Simulation summary

Cd3SnTe4 in I4/mmm / DFT (r2SCAN) (remark: doubtful) / E − E(P4/mmm ordering): -7.949 meV atom⁻¹
CdPb3Te4 in Imma / HSEsol (remark: doubtful: it includes the strain energy of another functional's geometry) / E − E(P4/mmm ordering): -8.198 meV atom⁻¹